Simulation summary

DFT (PBEsol) run on tetragonal Al2CoMn (P4/mmm) finished: electronic density of states near the Fermi level (within about 0.4 eV) = 0.737 states/eV per atom, spin polarization near the Fermi level = -52.98 %, highest spin magnetic moment among all atomic sites = 1.675 μ_B
PET-OMat-S (machine-learned potential) run on monoclinic ordered In0.25Al0.125Ga0.625As (Cm) finished: speed of sound (longitudinal, polycrystalline) = 4.513 km s⁻¹, speed of sound (shear waves, polycrystal) = 2.559 km s⁻¹, Debye temperature from elastic constants = 288.8 K
DFT (r2SCAN) run on orthorhombic ordered ThSi0.5Ge0.5 (010) surface (Pmc21), slab thickness = 11.7 Å finished: surface formation energy = 1.52 J m⁻²
DFT-LDA run on rhombohedral S2Ta (R-3m), substitutional Cl on the S site (ClS) (site 2 of 2), substituted fraction x = 1/16 finished: electronic density of states near the Fermi level (within about 0.4 eV) = 0.469 states/eV per atom